First-principles data

Q: What does DD-PBE0 + transition-state theory with r²SCAN prefactors give for oxygen vacancy in amorphous indium–gallium–zinc oxide (In:Ga:Zn atomic ratio 1:3:6) (realization no. 4 of the 154-atom cell) (remark: a learned potential made the glass; not checked against measurements; corrected for the glass's own relaxation)?
A: The log10 of the defect's diffusivity in cm²/s (charge +2, at 100 °C) is -17.1, the log10 of the defect's diffusivity in cm²/s (charge +2, at 200 °C) is -13.7, the log10 of the defect's diffusivity in cm²/s (charge +2, at 300 °C) is -11.5 and the log10 of the defect's diffusivity in cm²/s (charge +2, at 400 °C) is -9.9.

Task: estimate the HISS + transition-state theory with r²SCAN prefactors result for H interstitial in an amorphous In-Zn mixed oxide (In:Zn = 1:3 by moles of metal) (realization no. 7 of the 153-atom cell) (remark: a learned potential made the glass; the activation energy is too high, to judge by measurements).
Answer: log10 of the defect's diffusivity in cm²/s (charge +1, at 100 °C) -19.7, log10 of the defect's diffusivity in cm²/s (charge +1, at 200 °C) -15.5, log10 of the defect's diffusivity in cm²/s (charge +1, at 300 °C) -12.8 and log10 of the defect's diffusivity in cm²/s (charge +1, at 400 °C) -10.9